Computed values

* Co5Cu (Pm): r²SCAN magnetic moment 1.47 μB per atom
* Pt5Ni4 (C2/m): vdW-DF magnetic moment 0.49 μB per atom
* cobalt aluminide (P3m1), (11-20) surface plane, 6.7 Å thin film: GGA-PBEsol magnetic moment 0.57 μB per atom
* Rb2VCl3F (Immm), (100) surface, 4.2 Å film: HISS (remark: not the ground state) magnetic moment 0.43 μB per atom
* CoNi3Cu4 (R3m): r²SCAN+rVV10 magnetic moment 0.44 μB per atom
* plutonium oxybromide (P4/nmm): optPBE-vdW magnetic moment 1.67 μB per atom
* BaLaNiRuO6 (I-4): r²SCAN+rVV10 magnetic moment 0.50 μB per atom
* Ni2Rh2Pd (Immm): HSEsol magnetic moment 0.89 μB per atom
* CaIrO4 (C2/c): GGA-PBEsol magnetic moment 0.17 μB per atom
* Fe2Nb2O7 (C2/m), (010) surface plane, 8.1 Å thin film: HSE magnetic moment 0.73 μB per atom
* Cr2Rh5 (C2/c), (001) surface plane, 16.9 Å thin film: r²SCAN (remark: doubtful) magnetic moment 0.47 μB per atom
* MnCo5Zn2 (I4/mmm), (100) surface plane, 6.0 Å thin film: HSE magnetic moment 1.58 μB per atom
* Ni7PdCu2Ag2 (P1): r²SCAN magnetic moment 0.38 μB per atom
* MgInVCl6 (P312): HSE magnetic moment 0.22 μB per atom
* HfTiVSe6 (Cm), ultrathin sheet, 2 ML: vdW-DF-cx magnetic moment 0.13 μB per atom
* CuPbF6 (R-3), (11-20) surface, 10.8 Å film: LDA (remark: doubtful: a missing or small moment may come from starting with too little spin, or none) magnetic moment 0.00 μB per atom
* RhCo8 (I4/mmm), (100) surface plane, 11.2 Å thin film: GGA-PBEsol magnetic moment 1.58 μB per atom
* Mg2MnCl6 (C2/m), ultrathin sheet, 1 layer thick: HISS magnetic moment 0.56 μB per atom
* CrCu8 (I4/mmm): GGA-PBEsol magnetic moment 0.44 μB per atom
* Hf2TaSi2, slab cut parallel to the (100) plane, ~14 Å thick, indexed on the ordered crystal's axes, outermost Hf replaced by Ti: HSE magnetic moment 0.16 μB per atom
* Rb2NaMnF6, slab cut parallel to the (100) plane, thickness ≈ 12 Å: HSE magnetic moment 0.40 μB per atom
* double perovskite Sr2CrNbO6: PBEsol+SOC (remark: not the ground state) magnetic moment 0.30 μB per atom
* Ti4CrAlN2 (P-6m2), (11-20) surface plane, 5.9 Å thin film: GGA-PBEsol (remark: doubtful) magnetic moment 0.08 μB per atom
* Mg2Co3O8 (C2/m): HSE magnetic moment 0.23 μB per atom